DFT results

Q: What does r2SCAN with spin–orbit coupling give for electrons in La2TeO6 (P212121)?
A: The highest power factor over relaxation time (300 K) is 3.2 ×10¹⁰ W/(m K² s), the highest power factor over relaxation time (600 K) is 7.8 ×10¹⁰ W/(m K² s) and the highest power factor over relaxation time (900 K) is 11 ×10¹⁰ W/(m K² s).